DFT results

orthorhombic HfTa3Se5O3 (Pmm2); PBEsol; lattice constant a: 3.334 Å; b-axis lattice constant: 8.920 Å; lattice parameter c: 7.770 Å; ρ: 8.366 g/cm3; nearest-neighbor distance averaged over all atoms: 2.205 Å
tetragonal Mg14CuFeO16 (P4/mmm); LDA; net magnetization: 0.14 μB/atom
PbSiN2 (P3m1); r2SCAN+rVV10 (remark: without LO-TO splitting); highest phonon wavenumber at q = 0 (without LO–TO splitting): 952 cm^-1
orthorhombic Ba2ZnSb2 (Ibam), constrained to the Ba2ZnBi2 lattice; rSCAN; calculated minimum direct energy gap: 0.722 eV